Simulation summary

## polar orthorhombic (Pca21) ZrO2 with Ce on 6.25% of the cation sites, (111) film at +2% biaxial strain, one quasi-random Zr30Ce2O64 cell, lowest unconstrained path found for polarization reversal in 32 formula units
GGA-PBEsol results
remark: not checked against measurements
switching barrier: 15.8 meV per formula unit

## wet-etch step in which aqueous F⁻ breaks the Ta-N bond of TaO(OH)$_2$-NHTaO(OH)$_2$ (a surface cluster model of surface-oxidized tantalum nitride), 3 additional explicit water molecules, 1 M etchant, pathway in which the metal first binds the incoming group
LC-ωPBE-D3(BJ)/SMD//B3LYP-D4 results
remark: this method missed its lab check; the change with temperature is unreliable; the metal has fewer neighbors than in many solids, so may react far more easily than its film; the metal may hold too few waters; ωB97M-V's barriers on metals are below measured ones; forms with a further bridge, which can be much lower, were left out
log10 of the Eyring rate per bond in s⁻¹ (80 °C, 1 mol/L of etchant): 4.8

## bixbyite indium oxide (space group Ia$\bar{3}$), Fe$_{In}$ center, charge 0, spin 5/2, on the In site with 6 O at a mean 2.19 Å, about C2 symmetry, nucleus: In with 6 O at 2.13 to 2.24 Å, 3.83 Å from the atom with the most spin, mean of 2 alike
PBEsol on HSE06 geometries results
remark: the isotropic part lacks core polarization
isotropic ¹¹⁵In hyperfine coupling a: 10.9 MHz
axial ¹¹⁵In hyperfine coupling b (A∥ = a + 2b): 0.89 MHz

## bare (110) face of RuAl, Mo atom (in F5Mo; bonded to 5 F, and to Ru of the surface) of reacted MoF6 (split into F5Mo (on Al and Ru) and F (on Al and Ru)), at a coverage of 1.00/nm²
r2SCAN on r2SCAN+rVV10 geometries results
remark: other products may be lower
Bader charge of Mo (ground state): 1.98 e
Bader charge of Mo (with the core hole, counting its charge): 1.61 e
adsorbate's gain of Bader electrons with the core hole (which overstates the charge transfer): 1.22

## gaseous IrO(acac)(CO), acac: acetylacetonate
r2SCAN-D4//ωB97X-D3(BJ) results
remark: the singlet is spin-contaminated, so the true gap may be twice this; strong spin-orbit coupling is left out
energy of the singlet relative to the triplet: 25.1 kJ/mol

## InGaZnO$_4$ (amorphous, quench rate = 270 K/ps), In atom (bonded to 5 O; to 6 O without the defect; 3.96 Å from the defect) at an O vacancy holding one H (charge -1; as H on metal; the missing O was bonded to 2 In and 1 Ga; nearest metals Zn at 1.7 Å, In at 2.0 Å, In at 2.5 Å, Zn at 3.0 Å and Ga at 3.5 Å)
r²SCAN results
remark: not checked against measurements; a learned potential made the glass; it may ionize in a larger cell; metals trap two of the electrons, and in HSE06 such forms are almost never as stable as charge +1; without the cell's charged background, about 0.2 eV higher per unit of positive charge; with the core hole its sign may differ
initial-state In 1s binding-energy shift (relative to its element's mean in the defect-free film): 0.10 eV
initial-state In 1s binding-energy shift (relative to the same atom without the defect): -0.19 eV

## dissociative electron capture by Ga(OAc) in the gas phase to form Ga⁻ and OAc
CCSD(T)//ωB97X-D3(BJ) results
remark: not checked against measurements; an atom's spin-orbit lowering may be too small
thermochemical threshold energy at 0 K: 4.51 eV

## wurtzite Al0.67Sc0.33N with C on 2.08% of the anion sites and O on 2.08% of the anion sites, stress-free, one quasi-random Al32Sc16CN46O cell
r²SCAN results
static permittivity perpendicular to c (at fixed strain): 9.52
static permittivity along c (at fixed strain): 13.48